Compound  System  Functional  Remark  Result
amorphous In-Ga-Zn oxide (In:Ga:Zn = 3:1:2)  metal with a share of the trapped electrons at an O vacancy holding one H (charge -1; with two electrons trapped on metals)  HSE06 on r2SCAN geometries  such values missed their lab check, which had only other elements; a learned potential made the glass; most sites may ionize in a larger cell; some sites aren't minima in HSE06; some sites include a lasting rearrangement of the glass; most sites are probably less stable than at charge +1  average absolute ¹¹⁵In quadrupole coupling constant C_Q over 28 sites occupied by In 278 MHz; ¹¹⁵In C_Q magnitude (min. of 28 In sites) 88 MHz; upper end of the range of ¹¹⁵In C_Q magnitudes at 28 indium sites 442 MHz; 1σ width of the distribution of indium-115 quadrupolar coupling (C_Q) magnitudes over 28 In sites 92 MHz; mean absolute nuclear quadrupole coupling constant C_Q of indium-115 across the 10 sites with 3 bonded oxygen neighbours 312 MHz; mean absolute nuclear quadrupole coupling constant C_Q of indium-115 across the 6 sites with 4 bonded oxygen neighbours 266 MHz
non-crystalline In–Ga–Zn oxide with [In]:[Ga]:[Zn] = 3:2:1  metal with a share of the trapped electrons at an O vacancy (charge 0)  LAK on r2SCAN geometries  such values missed their lab check, which had only other elements; a learned potential made the glass; some sites may ionize in a larger cell; some sites aren't minima in HSE06; some sites include a lasting rearrangement of the glass  average absolute ¹¹⁵In quadrupole coupling constant C_Q over 28 sites occupied by In 224 MHz; ¹¹⁵In C_Q magnitude (min. of 28 In sites) 95 MHz; upper end of the range of ¹¹⁵In C_Q magnitudes at 28 indium sites 388 MHz; 1σ width of the distribution of indium-115 quadrupolar coupling (C_Q) magnitudes over 28 In sites 80 MHz; mean absolute nuclear quadrupole coupling constant C_Q of indium-115 across the 5 sites with 3 bonded oxygen neighbours 313 MHz; mean absolute nuclear quadrupole coupling constant C_Q of indium-115 across the 14 sites with 4 bonded oxygen neighbours 211 MHz
a-InGaZnO4 cooled at a rate of 3 × 10¹² K/s  nearest metal to an H on metal at an O vacancy holding one H (charge -1; with two electrons trapped on metals)  HSE06 on r2SCAN geometries  such values missed their lab check, which had only other elements; a learned potential made the glass; some sites may ionize in a larger cell; most sites are probably less stable than at charge +1  average absolute ¹¹⁵In quadrupole coupling constant C_Q over 6 sites occupied by In 293 MHz; ¹¹⁵In C_Q magnitude (min. of 6 In sites) 174 MHz; upper end of the range of ¹¹⁵In C_Q magnitudes at 6 indium sites 371 MHz; 1σ width of the distribution of indium-115 quadrupolar coupling (C_Q) magnitudes over 6 In sites 71 MHz
amorphous In-Ga oxide (In:Ga = 1:1)  metal with a share of the trapped electrons at interstitial H (charge -1; with two electrons trapped on metals)  r2SCAN  such values missed their lab check, which had only other elements; a learned potential made the glass; some sites may ionize in a larger cell; some sites aren't minima in HSE06; most sites include a lasting rearrangement of the glass; most sites are probably less stable than at charge +1  mean absolute nuclear quadrupole coupling constant C_Q of indium-115 across the 11 sites with 5 bonded oxygen neighbours 267 MHz